ωB97X-D3(BJ) predicts that the first-order saddle point on the gas-phase ligand-exchange pathway from ScBr3 + SiCl(CH3)3 to ScBr2Cl + SiBr(CH3)3 (singlet-state reaction) has a breaking Sc–Br bond length of 2.51 angstrom, a Sc-Br Mayer bond order (breaking bond) of 0.74, a breaking Si–Cl bond length of 2.70 angstrom, a Si-Cl Mayer bond order (breaking bond) of 0.34, a Sc-Cl distance (forming bond) of 2.36 angstrom and a Mayer's bond order for the nascent scandium-chlorine bond of 0.75.